First-principles data

Co_Ir in ZnIrY in Cmcm (1 in 12) was studied in DFT-r2SCAN, where its DOS within ~0.4 eV of EF equals 0.483 states/eV per atom.
Within DFT-PBEsol, a neutral P-on-Ge antisite in Ti4GeC2P in P-6m2 (32-atom cell) is found to have a DOS within ~0.4 eV of EF of 0.433 states/eV per atom.
Within DFT-PBEsol, SnRh2Ti in I4/mmm (remark: doubtful: the average over energy may be far from the value at the Fermi level itself, and can even change the other way) is found to have a DOS within ~0.4 eV of EF of 0.600 states/eV per atom.
V_Y^{×} in BiYLaTe in R3m (52-atom cell) was studied in DFT-PBEsol, where its DOS within ~0.4 eV of EF equals 0.395 states/eV per atom.
GaCo6Nb4Ge in P-6m2 was studied in DFT-PBEsol, where its DOS within ~0.4 eV of EF equals 1.214 states/eV per atom.
Within DFT-r2SCAN, Al3NiCo2 in Cmmm is found to have a DOS within ~0.4 eV of EF of 0.336 states/eV per atom, a spin polarization near the Fermi level of 37.73 %, a Hill shear modulus of 111.0 GPa, an isotropic Young's modulus in the Voigt–Reuss–Hill (VRH) scheme of 275.7 GPa, a maximum spin magnetic moment on a single atom of 0.760 μB and a Poisson's ratio (Voigt–Reuss–Hill average) of 0.242.
Within SOGGA, BaCu3O4 in Cmmm is found to have a DOS within ~0.4 eV of EF of 0.341 states/eV per atom, a spin polarization near the Fermi level of 3.78 % and a maximum spin magnetic moment on a single atom of 0.156 μB.
Within HSE12s, Al_As in ZnPd7As2Te2 in I4/mmm (1 in 4) is found to have a DOS within ~0.4 eV of EF of 0.355 states/eV per atom.
CuNiMg4 in P4/mcc was studied in DFT-PBEsol, where its DOS within ~0.4 eV of EF equals 0.400 states/eV per atom.
Within DFT-HSE06, Sr_Hf (15-fold site) in Hf5Si3 in P-31m (1 in 30) is found to have a DOS within ~0.4 eV of EF of 0.368 states/eV per atom.
Ti_Hf in HfYGe in P4/nmm (1 in 8) was studied in r2SCAN+SOC, where its DOS within ~0.4 eV of EF equals 0.719 states/eV per atom.
Hf_Mo (next to 9 Ge) in Mo3TaGe7Si in Pm (1 in 6) was studied in DFT-HSE06, where its DOS within ~0.4 eV of EF equals 0.258 states/eV per atom.
Within rVV10, Hf4Ta4Te3Se in I4mm is found to have a DOS within ~0.4 eV of EF of 0.639 states/eV per atom and a ΔE_mix vs. P4/nmm HfTaSe and P4/nmm HfTaTe of 2.925 meV atom⁻¹.
Ta_Nb in Al3NbTi2 in P-3m1 (1 in 6) was studied in DFT-PBEsol, where its DOS within ~0.4 eV of EF equals 0.680 states/eV per atom.
AlGa2InAs4 in C2/m was studied in DFT-r2SCAN, where its DOS within ~0.4 eV of EF equals 0.344 states/eV per atom.
Within DFT-HSE06, ZnCu2O3 in Pmmn is found to have a DOS within ~0.4 eV of EF of 0.225 states/eV per atom.
Within DFT-r2SCAN, NiZr3Si3 in C2/m is found to have a DOS within ~0.4 eV of EF of 0.460 states/eV per atom.
Al3MnY3Si2 in P-62m was studied in HISS (remark: not the ground state), where its DOS within ~0.4 eV of EF equals 0.309 states/eV per atom, its spin polarization near the Fermi level equals 5.58 % and its maximum spin magnetic moment on a single atom equals 4.175 μB.
Within DFT-HSE06, Pb substituting for Al (site 1 of 3) in Sr2Ag3ZnAl4 in P-4m2 (25% Pb) is found to have a DOS within ~0.4 eV of EF of 0.400 states/eV per atom.
MgHfAgZn in F-43m was studied in optB86b-vdW (remark: doubtful), where its DOS within ~0.4 eV of EF equals 0.386 states/eV per atom.
211 MAX phase AlTa2C was studied in r2SCAN+rVV10, where its DOS within ~0.4 eV of EF equals 0.293 states/eV per atom.
WHfSi2C4 in P3m1 was studied in r2SCAN+D3(BJ)-ATM, where its DOS within ~0.4 eV of EF equals 0.329 states/eV per atom.
V_Si^{×} in ZnCaSi in P63/mmc (24-atom cell) was studied in r2SCAN-L, where its DOS within ~0.4 eV of EF equals 0.361 states/eV per atom.
ReKBr6 in R-3 was studied in SCAN+rVV10, where its DOS within ~0.4 eV of EF equals 0.396 states/eV per atom, its spin polarization near the Fermi level equals 86.04 % and its maximum spin magnetic moment on a single atom equals 1.708 μB.